{"formula": "4H-SiC", "case": "C–Sc complex (C(Si)–Sc(Si)), 4H polytype, charge 0, spin 1/2, on the hexagonal site of Si and the quasi-cubic site of Si, about Cs symmetry, nucleus: Si with 4 C at 1.87 to 1.89 Å, 1.87 Å from the atom with the most spin", "xc": "r2SCAN on HSE06 geometries", "remark": "the isotropic part lacks core polarization", "isotropic ²⁹Si hyperfine coupling a [MHz]": 29.7, "axial ²⁹Si hyperfine coupling b (A∥ = a + 2b) [MHz]": 0.58}
{"formula": "interstitial hydrogen close to the interface between Al2O3 and In0.5Ga0.5As(110)", "case": "0.3 Å into the amorphous Al2O3 from interface 2, the lower (110) face of In0.5Ga0.5As against Al2O3, bonded to 1 As at charge +1, bonded to 1 As at charge -1", "xc": "TASK", "remark": "one site in one model; shallow levels aren't counted", "stable charge with the Fermi level at the VBM of In0.5Ga0.5As [e]": 1, "stable charge with the Fermi level at the CBM of In0.5Ga0.5As [e]": 0.00}
{"formula": "2H-MoTe2 (P63/mmc) with a substitutional F_Te density of 2.6×10²⁰ cm⁻³ (1% of the Te sublattice)", "case": "bulk layered, fixed cell of the undoped crystal (r2SCAN+rVV10), periodic neutral dopants, mirror-only m site, SOC excluded", "xc": "r2SCAN on r2SCAN+rVV10 geometries", "remark": "not checked against measurements; another form is close in energy, and other methods may prefer it", "dopant scattering potential for electrons (rms matrix element times cell volume, between states 0.71 Å⁻¹ apart and 0.00 eV from the band edge) [eV Å³]": 24}
{"formula": "TiN", "sg": "Fm-3m", "case": "type-B close-packed step edge with a triangular microfacet on the Ti-terminated (111) face, single-height unreconstructed steps separated by 13.8 Å terraces on (332), edge termination ranked second in stability by PBEsol at the centre of the chemical potential window, lowest coordination number 2 on Ti, 0.33 N atoms missing per period with respect to bulk and terraces, evaluated at the Ti site having 4 neighbours out to 2.53 Å", "xc": "DFT (PBEsol)", "outward displacement from the bulk site (normal to the vicinal surface) [Å]": -0.16, "mean change in its bond lengths from the bulk [%]": -2.3, "centre of its occupied d states (relative to the Fermi level) [eV]": -2.89}
{"formula": "the reaction CH3CH2I* → CH3CHI* + H* on Mo(110) precovered with 1.7 PhEt per nm²", "case": "1.75 nm² cell, PhEt: ethylbenzene", "xc": "harmonic transition-state theory on r2SCAN+rVV10//rev-vdW-DF2", "remark": "the same calculation in rev-vdW-DF2 missed its lab check on clean surfaces' barriers; the barrier may be far too high, as the path may not begin at the reactant's lowest pose; the layer rearranges into a higher form than its reference, and a lower one may exist; the search may have missed a lower arrangement of the layer; the path may rise further; only an estimate, as no saddle converged; further bonds break past the saddle", "log10 of the forward rate constant in s⁻¹ (200 °C)": -4.6, "log10 of the forward rate constant in s⁻¹ (300 °C)": -1.5, "log10 of the forward rate constant in s⁻¹ (400 °C)": 0.7}
{"formula": "amorphous In-Ga oxide (In:Ga = 3:1)", "case": "O atom (bonded to 3 Ga; to 4 Ga without the defect; 3.72 Å from the defect) at interstitial H (charge -1; as a hydroxyl; nearest metals Ga at 2.4 Å, In at 2.6 Å, In at 2.7 Å, In at 2.8 Å and In at 2.9 Å)", "xc": "LAK on r2SCAN geometries", "remark": "such values missed their lab check; a learned potential made the glass; metals trap two of the electrons, and in HSE06 such forms are almost never as stable as charge +1; includes a lasting rearrangement of the glass", "quadrupole coupling C_Q of ¹⁷O [MHz]": 3.04}
{"formula": "thermal (non-plasma) ALD process for Ni2Al3 on Al-terminated Ni2Al3(10-11) with sequential allyl(cyclopentadienyl)nickel, Al(CH3)3 and H2 exposures", "case": "doses: 10 Pa for 2 s then 100 Pa for 10 s then 100 Pa for 10 s, with 5 s purges", "xc": "a mean-field microkinetic model on RPBE//rev-vdW-DF2 (worse than guessing on published processes)", "remark": "this model missed its lab check; growth from the precursor alone may be false; the model has no sink for the precursor's carbon, so any that stays limits growth; no growth of Ni2Al3, with solid C favoured; that may be false, as this functional puts deposition too far uphill", "net Al growth per cycle (200 °C) [atoms/nm²]": 0.00, "net Ni growth per cycle (200 °C) [atoms/nm²]": 0.00}
{"formula": "WSi2", "sg": "I4/mmm", "case": "Sb on the W site (Sb(W))", "xc": "optB86b-vdW on r2SCAN geometries", "remark": "not checked against measurements; may not be converged with the cell's size", "solution energy (against bulk Sb and bulk W) [eV]": 6.69}
{"formula": "gas-phase dissociation BMe2(OPh)⁺ → BMe2 + OPh⁺", "xc": "ωB97M-V//ωB97X-D3(BJ)", "remark": "not checked against measurements", "dissociation energy at 0 K [eV]": 5.39}
{"formula": "bare NiAl(110)", "case": "ordered monolayer of the carboxylic acid C7H6O2 (R-COOH → RCOO* + ½ H2, R = phenyl), 4.33 molecules per nm², 2 per cell", "xc": "rev-vdW-DF2", "mean number of bonds to the surface [per molecule]": 2, "mean bond length from the molecule's O to the surface's Al [Å]": 1.89}
{"formula": "a-InGaO (In:Ga = 1:2)", "case": "O atom (neighbours Ga at 1.90 Å (which has 4 O), Ga at 2.02 Å (5 O), In at 2.04 Å (4 O); 3.97 Å from the defect) at an O vacancy (charge +2; the missing O was bonded to 3 Ga; nearest metals Ga at 2.1 Å, Ga at 2.4 Å, Ga at 2.5 Å, In at 3.2 Å and Ga at 3.3 Å)", "xc": "DFT (r2SCAN)", "remark": "not checked against measurements; a learned potential made the glass; without the cell's charged background, about 0.2 eV higher per unit of positive charge; with the core hole its sign may differ", "initial-state O 1s binding-energy shift (relative to its element's mean in the defect-free film) [eV]": 0.29, "initial-state O 1s binding-energy shift (relative to the same atom without the defect) [eV]": 0.96}
{"formula": "cubic BN", "case": "Br on the N site (Br(N))", "xc": "hybrid DFT (HSE06)", "distance from the Br atom to its nearest neighbour, B (charge +2) [Å]": 1.90, "displacement of the Br atom from the lattice site (charge +2) [Å]": 0.01, "distance from the Br atom to its nearest neighbour, B (charge +1) [Å]": 1.89, "displacement of the Br atom from the lattice site (charge +1) [Å]": 0.05, "distance from the Br atom to its nearest neighbour, B (charge 0) [Å]": 1.88, "displacement of the Br atom from the lattice site (charge 0) [Å]": 0.07}